At the r2SCAN level, Si-site C neighboring Si-site C in α-quartz silicon(IV) oxide (lowest formation energy configuration for each q) (remark: the supercell may bias an open shell's anisotropy; not checked against measurements) shows a change in formation energy per unit tensile biaxial strain in the (001) plane for charge state +1 with the Fermi level at the valence band maximum of 122 meV/%, a strain derivative of the defect formation energy for uniaxial stress along [100] (tensile strain positive), charge state +1, EF at the VBM, minimum over defect orientations of 16 meV/% and a formation energy change per unit tensile strain under [100] uniaxial stress, highest value over orientations, q = +1, EF at the valence band maximum of 83 meV/%.
At the PBEsol on HSE06 geometries level, B on Si's site next to N on O's site in Si2N2O (space group Cmc21) (charge -1, spin 1/2, about C1 symmetry, nucleus: N with 3 Si at 1.71 to 1.74 Å, 2.72 Å from the atom with the most spin) shows a ¹⁴N Fermi contact hyperfine constant of 7.79 MHz, a ¹⁴N anisotropic hyperfine constant b (A∥ = a + 2b) of 2.51 MHz, a ¹⁴N quadrupole coupling constant e²qQ/h of -1.90 MHz and a spin density integrated over the atom's Voronoi cell of 0.047 electrons.
At the r²SCAN ΔSCF on r²SCAN+rVV10 geometries level, a surface O atom (bonded to H and Ta, and to Ti of the adsorbate; donating an H bond to O; 1.2 Å below the adsorbate-free surface's top heavy atom) beside the adsorbed product of the step O-H* + TiCl4 → O-TiCl3* + HCl on amorphous Ta2O5 with 4.7 OH per nm² (coverage 0.79 per nm²) (remark: its lab check passed, but had no case like this; one small patch, and a learned potential made the glass; the surface is metastable, as it has a lower form; the product may have lower forms) shows an EB(O 1s) (adsorbate-free surface E_vac = 0, calibrated to one experimental line) of 536.11 eV, an O 1s BE shift from the substrate signal of 0.88 eV, an initial-state contribution to the O 1s core-level shift relative to the substrate peak of 0.23 eV and a final-state (screening) contribution to the O 1s binding energy shift from the substrate line of 0.65 eV.
At the r2SCAN level, Sn on In's site next to a vacancy of O in bixbyite In2O3 (space group Ia-3) (on the In site with 6 O neighbours at a mean 2.19 Å, net spin 0 μB at charge +3 and 1 μB at charge +2) (remark: one charge is never the lowest (negative U); the pair isn't bound at some charges; the host also self-traps holes; such values missed their lab check) shows an emission bandwidth at 0 K for hole capture by a center of charge +2 of 0.38 eV.
At the r²SCAN + transition-state theory with r²SCAN vibrations level, Al3Hf (space group I4/mmm) (stoichiometric crystal, D022 structure) (remark: this method missed its lab check on diffusion in compounds; a lower path may exist) shows a local Arrhenius slope −kB ∂ln D/∂(1/T) at 300 °C for net-transport, non-tracer D of Hf along c of 4.58 eV, a log10 of the mass-transport (non-tracer) diffusion coefficient of Hf along the c axis in cm²/s at 100 °C of -62.4, a log10 of the mass-transport (non-tracer) diffusion coefficient of Hf along the c axis in cm²/s at 300 °C of -40.8, a log10 of the mass-transport (non-tracer) diffusion coefficient of Hf along the c axis in cm²/s at 400 °C of -34.8, an Arrhenius pre-exponential term for net Hf transport diffusivity along [001], not tracer diffusivity of 0.3 cm²/s and an activation volume for net-transport (non-tracer) diffusion of Hf along the c axis of 0.85 atomic volumes.
At the HSE06-D3(BJ)//r²SCAN+rVV10 with a ωB97M-V cluster correction level, the reaction O-H* + O-SiH(NMe2)2* → (O)2SiH(NMe2)* + HNMe2 (later ligand exchange; following O-H* + SiH(NMe2)3 → O-SiH(NMe2)2* + HNMe2; the grafted Si is bonded to one O of the surface) on Si(100)-(2×1), with one OH and one H on each dimer, and every OH on the same side of the row (1.18 nm² cell) (remark: not checked against measurements; may be largely strain) shows an energy of reaction including desorption of the gaseous product of 0.32 eV, an E_adsorbed products − E_reactants, before desorption of -0.03 eV and a desorption energy E_des of the gaseous product of 0.35 eV.
According to r²SCAN+rVV10, the etch step (*N)2(*NH)Si(NH2) + HI(g) → (*N)2(*NH)SiI + NH3(g) (HI replacing NH2) on β-Si3N4(0001) with 6.0 NH2 and 6.0 NH per nm² (1.50 nm² cell) (remark: this method missed its lab check on barriers; a higher saddle may lie on the way; the saddle covers only a later part of the step; the saddle may be that of another motion) has an activation energy Ea, referenced to the adsorbed state of 1.94 eV.
At the ωB97M-V/SMD//B3LYP-D4 level, the first intermediate in the aqueous cleavage of the Si-O bond of Si(C6H5)(OH)2-OSiH3 (a cluster model of a low-k film or a silane's monolayer) by H3PO4 (3 further explicit waters, etchant at 1 mol/L, associative path; at this point: adduct) shows a WBI of the Si–O bond to the leaving group of 0.58, an IAO-derived charge of the silicon center of 1.78 e and a partial charge on the leaving oxygen from intrinsic atomic orbital analysis of -1.04 e.
At the r2SCAN level, an In atom (with a share of the trapped electrons; neighbours O at 2.10, 2.13, 2.17 and 2.18 Å; nearest metal In at 2.91 Å; 2.94 Å from the defect) at interstitial H (charge -1; as a hydroxyl; nearest metals Zn at 2.5 Å, Zn at 2.6 Å, Zn at 2.7 Å, Zn at 2.8 Å and Zn at 2.9 Å) in non-crystalline In-Zn oxide of metal composition In:Zn = 1:2 (remark: a learned potential made the glass; it may ionize in a larger cell; metals trap two of the electrons, and in HSE06 such forms are almost never as stable as charge +1; includes a lasting rearrangement of the glass) shows a change in atomic-sphere s occupancy Δns (same atom, with the defect minus without) of 0.07.
According to HSE06, Cr on Al's site in wurtzite AlN (space group P63mc) (charge -1, spin 2, about C3v symmetry, nucleus: Al with 4 N at 1.86 to 1.91 Å, 3.08 Å from the atom with the most spin, mean of 3 alike) has a ²⁷Al quadrupolar coupling constant of -3.91 MHz, an EFG asymmetry parameter η of 0.85, a spin density integrated over the atom's Voronoi cell of 0.010 electrons, a s contribution to the site's PAW-sphere spin magnetisation of 0.002 electrons, a PAW-sphere p spin population of the atom of 0.003 electrons and a d-projected spin magnetization within the atom's PAW sphere of 0.001 electrons.
According to HSE06 ΔSCF, an O atom (bonded to 2 Si at 1.62 Å with an angle of 147°; 3.4 Å from the defect's centre; 2.5 Å into the amorphous SiO2 from the Si0.75Ge0.25/SiO2 interface at the channel's upper face) at a Si dangling bond (backed by one Ge, one O and one Si) with added CH3 (charge 0; 0.2 Å into the amorphous SiO2 from the Si0.75Ge0.25/SiO2 interface at the channel's upper face) in a stack of HfO2/SiO2 gate stack on Si0.75Ge0.25(001) biaxially strained to Si (remark: atoms' shifts narrowly missed their lab check; one small model of the interface; the alloy is an ordered stand-in) has an O 1s XPS chemical shift from the mean line inside the amorphous SiO2 on the top face of the channel in the defect-free stack of 0.01 eV.
According to HSE06 on r²SCAN geometries, an O atom (bonded to 2 Ga and 1 Zn; 1.72 Å from the defect) at an O vacancy holding two H (charge +2; as one H on metal and a hydroxyl; the missing O was bonded to 3 Ga; nearest metals Ga at 1.9 Å, Ga at 2.0 Å, Ga at 2.1 Å, Zn at 3.0 Å and Ga at 3.1 Å) in non-crystalline Ga-Zn oxide of metal composition Ga:Zn = 5:1 (remark: such values missed their lab check; a learned potential made the glass) has an electric quadrupole coupling constant C_Q of the O-17 nucleus of 4.45 MHz.
According to HISS, O-site C neighboring the H interstitial in alpha-aluminum(III) oxide (space group R-3c, rhombohedral) (spin magnetic moments of 1 and 0 μB in charge states -2 and -3, respectively) (remark: one charge is never the lowest (negative U); the pair isn't bound at some charges) has a mass-weighted structural difference ΔQ = (Σ mi ΔR_i²)^½ between charge states -2 and -3 of 2.80 amu^½ Å and a maximum atomic displacement between charge states -2 and -3 of 0.32 angstrom.
According to rev-vdW-DF2, the reaction MoF5* + SiH3* → MoF4* + SiH3F* on the Si-terminated Mo5Si3(110) surface (remark: this method missed its lab check) has a barrier height from the separately adsorbed reactants of 1.74 eV.
According to HSE06, interstitial Ti in HfZrO4 (space group Cmmm) (remark: a lower state may be missing; less sure for a partly filled d or f shell; a charge may not be stable; the carriers may be the host's own; the host's gap may be too narrow; this method missed its lab check) has an Ec − ε(2-/-) of 0.22 eV.
At the TASK level, extra O atom at an interstitial site near the amorphous HfO2/amorphous InGaZnO4 interface (3.2 Å into the amorphous HfO2 from interface 2, bonded to 1 Hf + 1 O at charge +2, bonded to 1 Ga + 2 In + 1 Zn at charge -2) (remark: one site in one model; the glass itself may hold the carrier; the defect moves or rebonds away from this site; not converged with the cell's size; its depth differs with its charge; the same calculation in HSE06 missed its lab check) shows an ε(0/-2) − E_VBM, a-InGaZnO4 of 0.79 eV.
At the ωB97M-V/SMD//B3LYP-D4 level, the aqueous cleavage of the Cd-Te bond of Cd(OH)(H2O)2-TeH (a cluster model of CdTe) by HCl (3 further explicit waters, etchant at 1 mol/L, its parts already together, a path on which the metal first binds the new group) (remark: this method missed its lab check; a structure keeps a stray imaginary mode; includes the metal's uptake of water; the metal may hold too few waters) shows a Gibbs free energy of association of the separated reactants into the reactant complex at 25 °C of -75.0 kJ/mol, a Gibbs free energy of the first transition state (Cd-Cl bond formation) relative to the separated reactants at 25 °C of -68.3 kJ/mol, a ΔG of the intermediate vs. separated reactants (bond intact, new ligand other than H2O on the metal, 25 °C) of -90.4 kJ/mol, a free energy of the second transition state (Cd–Te bond breaking) relative to the isolated reactants at 25 °C of -33.4 kJ/mol and a ΔG(separated reactants → product complex) at 25 °C of -49.2 kJ/mol.
At the r²SCAN+rVV10 level, the band of the C-H stretch of CH2 bonded to C and two Rh (mixed with the C-H stretch of CH3 bonded to C; the higher in wavenumber of 2 such; one mode per cell) at the reacting site before the step Et* + H* → C2H6 (earlier: C2H6 dissociates at a bond to H) on bare rhodium (111) substrate (computational cell 1.0 nm² in area) shows a mean bond distance of the stretching bonds of 1.098 angstrom, an interatomic force constant along the bond axis, from the Cartesian Hessian of 29.1 eV/Å² and a contribution of the assigned motion to the band of 72 %.
At the r²SCAN on HSE06 geometries level, Si-site Pt in 4H-carborundum (4H polytype, charge -2, spin 1, on the hexagonal site of Si, about C3v symmetry, nucleus: C with 4 Si at 1.87 to 1.90 Å, 4.78 Å from the atom with the most spin, mean of 6 alike) (remark: the ground state is unsure; in a test radical the isotropic part was over 25% off the all-electron value) shows a ¹³C isotropic hyperfine parameter a_iso of 11.0 MHz and a dipolar ¹³C hyperfine coupling constant T (A∥ = a_iso + 2T) of 1.53 MHz.
According to r²SCAN + T-matrix, Hf-site Be in monoclinic hafnium(IV) oxide (space group P21/c, monoclinic) (charge state -2, Be relaxed off-center, resembling an interstitial–vacancy pair) (remark: not checked against measurements; the defect's scattering is probably a little low; a charged defect's resonance can depend on the cell's size; the host's anharmonic force constants fit less well than usual) has a lowest resonance frequency of phonon scattering from scattering phase shifts, sharp and broad resonances alike of 4.4 THz.
At the DD-PBE0 on HSE06 geometries level, Mg-site Ni in B1 magnesium monoxide (charge 0, spin 1, about Oh symmetry, nucleus: Ni with 6 O at 2.11 Å, part of the defect and with the most spin) shows a spin density integrated over the atom's Voronoi cell of 1.760 electrons.
According to RPBE on rescaled r²SCAN geometries, the oxygen-sulfur complex with each atom occupying its own iridium vacancy in an off-centre position in cubic iridium (Ir) (space group Fm-3m, cubic) (108-atom host supercell) (remark: not checked against measurements; may include binding to the vacancies beside the guests; the two sharing one site, which wasn't tried, may be lower; only an order of magnitude, with no vibrational entropy) has a base-10 logarithm of the mass-action constant for pair formation at 100 °C (dilute solution, concentrations per host atom) of 11.6 and a base-10 logarithm of the mass-action constant for pair formation at 400 °C (dilute solution, concentrations per host atom) of 6.5.
According to LAK on r²SCAN geometries, a Ga atom (bonded to 5 O and 1 H; to 5 O without the defect; 2.15 Å from the defect) at an O vacancy holding two H (charge +2; as one H on metal and a hydroxyl; the missing O was bonded to 1 Ga and 3 Zn; nearest metals Zn at 1.8 Å, Zn at 1.9 Å, Ga at 2.2 Å, Zn at 2.9 Å and Ga at 3.3 Å) in amorphous mixed oxide of indium, gallium and zinc in the atomic proportions 1:3:2 (remark: such values missed their lab check; a learned potential made the glass) has a C_Q(⁷¹Ga) of 31.6 MHz.
At the r²SCAN+rVV10 level, a (100) TiO2/SiO2 SL (anatase) (3 and 1 cation planes in turn, stress-free, space group Pmma, the ideal anatase cell's axes) (remark: not checked against measurements) shows a unit-cell edge length a of 3.692 angstrom, a b-axis length of 3.723 angstrom, a lattice constant c of 9.267 angstrom and a cell volume per formula unit of 31.85 Å^3.
At the HISS level, N substituting for O, with H added, near the a-HfO2/a-InGa3Zn2O8 interface (in the amorphous InGa3Zn2O8, 2.3 Å away from interface 1) (remark: one site in one model; a metastable level in HSE06; the same calculation in HSE06 missed its lab check) shows an ε(+2/+1) − E_VBM, a-InGa3Zn2O8 of 2.80 eV and an ε(+1/0) − E_VBM, a-InGa3Zn2O8 of 1.30 eV.
According to r2SCAN, C11b MoSi2 (103)[010] symmetric tilt grain boundary containing interstitial F (solute coverage of one atom per 0.99 nm²) (remark: not checked against measurements) has a ΔE_seg,surf vs interstitial site in bulk MoSi2, most stable site on either fracture surface, negative if bound of -6.15 eV.
At the HSE06 on r²SCAN geometries level, SiGe (F-43m) with Mn on 3.12% of the Ge sites (7.3×10²⁰ cm⁻³) (ordered alloy, periodic array of neutral dopants, at the undoped r2SCAN lattice, no spin-orbit coupling) (remark: not checked against measurements) shows an EC(doped) − EC(undoped) with the host cores aligned of 0.041 eV, a band-unfolding weight of the CBM state of 91 %, a Mn contribution to the conduction band minimum of 6.6 % and a spin splitting at the bottom of the conduction band (E_minority − E_majority) of -0.103 eV.
At the HSE06 level, B-site Ag in cubic boron monophosphide shows an emission bandwidth at room temperature for hole capture by a center of charge -1 of 0.23 eV.
At the rev-vdW-DF2 level, Ru(C2H5)Cl(CO)3* → RuCl(CO)3* + C2H5* on Al/Ru-terminated RuAl(110) shows a transition-state Ru–C bond length for the bond being broken of 3.14 angstrom, an imaginary frequency of the transition state (magnitude, rigid slab) of 122 cm-1, a net atomic Bader charges summed over the adsorbate in the transition state of -2.49 e and a zero-point energy correction to the forward activation energy of -0.06 eV.
According to r2SCAN, O interstitial at the (111) coherent twin boundary in cubic platinum (Pt) (space group Fm-3m, cubic) has a Q_Bader(O), lowest-energy fault site of -0.82 e, a nearest-neighbour distance of O at the lowest-energy site in the fault of 2.001 angstrom, a Bader charge of O far from the fault of -0.82 e, a shortest bond length of O in the bulk-like region away from the fault of 1.995 angstrom and a ΔV_rel at a site remote from the fault plane of 12.3 Å^3.
At the r2SCAN level, the Re interstitial in hexagonal Ti2AlC (space group P63/mmc, hexagonal) shows an atomic magnetic moment of rhenium of 0 μ_B, a relaxation volume ΔV_rel of 10.0 Å^3, a closest Re-Al contact of 2.40 angstrom and a closest Re-Ti contact of 2.63 angstrom.
According to optB88-vdW//rev-vdW-DF2, SiH2I adsorbed on Ni/Si-terminated NiSi(111) precovered with 1.9 acac per nm² (1.54 nm² cell, acac: acetylacetonate) (remark: the same calculation in rev-vdW-DF2 missed its lab check on clean surfaces; the clean surface's cell may differ in width) has a ΔE_ads relative to the clean surface (positive = weaker adsorption) of 0.26 eV.